Calculated properties

We ran r²SCAN + transition-state theory with r²SCAN vibrations on CuAl [C2/m] (off-stoichiometric, +0.2 at.% Cu, cell angle beta = 125 deg) (remark: this method missed its lab check on diffusion in compounds; leaves out a mechanism that could be faster; a lower path may exist) and found that its Ea of the net-transport (non-tracer) diffusivity of Cu along a at 300 °C is 2.07 eV, its base-10 logarithm of the net-transport diffusion coefficient of copper along [100], as distinct from its tracer value, in cm²/s at 100 °C is -27.7, its base-10 logarithm of the net-transport diffusion coefficient of copper along [100], as distinct from its tracer value, in cm²/s at 300 °C is -18.0, its base-10 logarithm of the net-transport diffusion coefficient of copper along [100], as distinct from its tracer value, in cm²/s at 400 °C is -15.3, its pre-exponential factor of the net-transport (not tracer) diffusion coefficient of Cu along a is 2 cm²/s and its ΔV* for Cu diffusion ∥ a (net transport, not tracer) is 0.72 atomic volumes.

When Cu3Al [Pmmn] (0.2 at.% excess Cu, with the a axis shorter than b) is calculated with r²SCAN + transition-state theory with r²SCAN vibrations (remark: this method missed its lab check on diffusion in compounds; leaves out a mechanism that could be faster; a lower path may exist), the diffusion activation energy Q of Cu along [010] for net transport, not tracer diffusion, at 300 °C is 1.98 eV, the log₁₀ of the b-axis Cu diffusivity for net mass transport (not the tracer diffusivity) in cm²/s at 100 °C is -27.4, the log₁₀ of the b-axis Cu diffusivity for net mass transport (not the tracer diffusivity) in cm²/s at 300 °C is -18.1, the log₁₀ of the b-axis Cu diffusivity for net mass transport (not the tracer diffusivity) in cm²/s at 400 °C is -15.5, the D0,b(Cu), net-transport diffusion coefficient, not tracer is 0.2 cm²/s and the Va of D_Cu parallel to the b-axis (net-transport diffusivity, not tracer) is 0.85 atomic volumes.

When Cu₂Al₃ [P3̄m1] (Cu excess of 0.2 at.%) is calculated with PBEsol + transition-state theory with r²SCAN vibrations (remark: the same calculation in r2SCAN missed its lab check on diffusion in compounds; a lower path may exist), the Arrhenius activation energy of the basal-plane mass-transport diffusion coefficient of Cu (not the tracer coefficient) at 300 °C is 1.30 eV, the log10[D_Cu (cm² s⁻¹)] for net mass transport, not tracer diffusion, at 100 °C, ⊥ c is -19.0, the log10[D_Cu (cm² s⁻¹)] for net mass transport, not tracer diffusion, at 300 °C, ⊥ c is -12.9 and the log10[D_Cu (cm² s⁻¹)] for net mass transport, not tracer diffusion, at 400 °C, ⊥ c is -11.2.

We ran r²SCAN + transition-state theory with r²SCAN vibrations on Cu [Fm3̄m] (remark: this method missed its lab check on diffusion in compounds, but not in pure metals) and found that its Ea of the net-transport (non-tracer) diffusivity of Cu at 300 °C is 1.96 eV, its log₁₀(D / cm² s⁻¹) for net Cu transport at 100 °C (non-tracer) is -27.8, its log₁₀(D / cm² s⁻¹) for net Cu transport at 300 °C (non-tracer) is -18.6, its log₁₀(D / cm² s⁻¹) for net Cu transport at 400 °C (non-tracer) is -16.0, its Arrhenius prefactor of the net-transport (non-tracer) diffusivity of Cu is 0.05 cm²/s and its activation volume for net-transport (non-tracer) diffusion of Cu is 0.83 atomic volumes.